[r2SCAN meta-GGA] CoAl3O6 (space group Pc), (001) facet, ISPIN = 1: surface formation energy = 1.9 J/m²
[r2SCAN meta-GGA] ErHfN2 (space group Fd-3m): heat of formation = -2.0 eV per atom
[r2SCANh] trirutile ZnTa2O6: calculated lowest direct bandgap = 4.31 eV, density = 8.47 g/cm³, energy above the convex hull of competing phases = 7 meV atom⁻¹ [experiment: ZnTa2O6 (Pbcn): band gap = 4.36 eV]
[r2SCAN meta-GGA] TiFeOsSi (space group F-43m): modulus of elasticity in shear = 150 GPa, tensile modulus = 379 GPa
[r2SCAN meta-GGA] Hf3NbSi4As4 (space group C2/m): density = 8.34 g/cm³, energy above the convex hull of competing phases = 12 meV atom⁻¹, atomization energy per atom = 5.36 eV per atom, DOS at E_F = 0.28 per eV per atom
[r2SCAN meta-GGA] HfOs (space group Pm-3m), dilute-limit Cu incorporation: Cu solution enthalpy = -0.25 eV, solution enthalpy ΔH_sol of Cu at the solid solubility limit = 0.11 eV, lattice volume change per dissolved copper atom = -0.4 Å3, ΔH_sol(saturation) − ΔH_sol(elemental reference) = 0.36 eV
[r2SCAN+rVV10] V2Mo2O11 (space group P1): magnetic moment per atom = 0.0 Bohr magnetons per atom
[r2SCAN meta-GGA] Tl2OsO5 (space group P63/m): average volume per atom = 17 Å³ per atom